DFT results

[PBE+D3] PbSiN₂ (P3m1) (remark: doubtful): mean electron effective mass = 0.58 m_e
[non-SCC DFTB+LJ (tight binding)] rhombohedral molybdenum disulfide, free-standing 2D crystal, 1 layer thick: mean electron effective mass = 0.61 m_e
[DFT-LDA] BaSrHfSnO₆ (I-4): mean electron effective mass = 0.38 m_e
[DFT-LDA] Sb6SSe4Te4 (Cm), sheet, 2 layers: mean electron effective mass = 0.10 m_e
[DFT-LDA] In₃GaSe₃S (Pm): mean electron effective mass = 0.08 m_e
[rev-vdW-DF2] Ge₂Sb₂S₅ (P-3m1): mean electron effective mass = 0.22 m_e
[DFT-LDA] Cd₃Mg₃S₄Se₂ (P3m1): mean electron effective mass = 0.15 m_e
[DFT (PBE)] pyrochlore bismuth stannate: mean electron effective mass = 0.39 m_e
[rev-vdW-DF2] 2H-WSSe, free-standing 2D crystal, 1 layer thick (remark: doubtful): mean electron effective mass = 0.69 m_e
[DFT (PBE)] ordered Hf₀.₇₅Zr₀.₂₅O₂ (P1): mean electron effective mass = 1.54 m_e
[DFT (PBE)] Mg₃SnSi₂N₆ (P31m): mean electron effective mass = 0.21 m_e
[rVV10] MgSn₂GeO₄ (Pm): mean electron effective mass = 0.41 m_e
[DFT (PBEsol)] Ga₂Al₃P₂As₃ (Cm) (remark: doubtful): mean electron effective mass = 0.33 m_e
[DFT-LDA] rhombohedral bismuth triiodide (R-3), free-standing 2D crystal, 1 layer thick: mean electron effective mass = 0.42 m_e
[DFT (PBEsol)] InGa₂Al₃P₆ (Cm): mean electron effective mass = 0.38 m_e
[RPBE] Sc₂InGaO₆ (R3): mean electron effective mass = 0.51 m_e
[PBEsol+D3] MgSn3O4 (I4mm), sheet, 2 layers: mean electron effective mass = 0.79 m_e
[DFT (PBEsol)] In₂SnSiO₇ (Cm): mean electron effective mass = 0.27 m_e
[DFT (PBEsol)] Y₃InAl₄O₁₂ (R3): mean electron effective mass = 0.43 m_e
[rev-vdW-DF2] GeSb2Te4 (R3m), sheet, 1 layer: mean electron effective mass = 0.09 m_e
[vdW-DF-cx] NbNO (C2/m) (remark: doubtful): mean electron effective mass = 1.15 m_e
[DFT (PBEsol)] Al₂InGaP₄ (P-42m): mean electron effective mass = 0.20 m_e
[DFT (PBE)] Cd₄HfSnO₈ (P2/m): mean electron effective mass = 0.17 m_e
[vdW-DF] Hf2GeSi3N8 (Pm): mean electron effective mass = 0.56 m_e
[rSCAN] SrCaPCl (P4/mmm): mean electron effective mass = 0.25 m_e
[r²SCAN+D3(BJ)] MnS2 (P-1) (remark: doubtful): mean electron effective mass = 4.60 m_e
[DFT (PBEsol)] ordered Si₁.₅Sn₀.₅C (P321): mean electron effective mass = 0.39 m_e
[DFT (PBEsol)] In₅AlTe₆, free-standing 2D crystal: mean electron effective mass = 0.37 m_e
[GFN1-xTB (tight binding)] HfGeSi₄N₈ (I-4): mean electron effective mass = 1.20 m_e
[DFT (PBE)] Al₄SbAs₂P (P-42m): mean electron effective mass = 0.17 m_e
[PBEsol+D3(BJ)] AgInBr₄ (P2₁/c): mean electron effective mass = 0.71 m_e